Computed values

With rev-vdW-DF2//r2SCAN+rVV10, we obtain for the reaction O-H* + O-Hf(NMe2)3* → (O)2Hf(NMe2)2* + HNMe2 (later ligand exchange; following O-H* + Hf(NMe2)4 → O-Hf(NMe2)3* + HNMe2; the grafted Hf is bonded to two O of the surface) on monoclinic HfO2(-111) with hydroxyl coverages of 2.3 OH/nm² (terminal) and 2.3 OH/nm² (bridging) (surface supercell of 1.31 nm²) (remark: r2SCAN+rVV10 missed its lab check on barriers; the path ends above the lowest product, and the step's own rise may be far lower) an overall energy barrier including desorption (largest rise from any state to a later one) of 1.58 eV. With RPBE//r2SCAN+rVV10, we obtain for the ligand transfer F* + BBr3 → Br* + BFBr2, which hands Br to a top Hf atom (originally bonded to 6 F) on amorphous HfF4 model (cell area 1.39 nm²) (remark: r2SCAN+rVV10 missed its lab check on barriers; a more strongly bound state lies off this path; one site of one small amorphous model) an overall barrier including desorption (largest rise from any state to a later one) of 0.63 eV.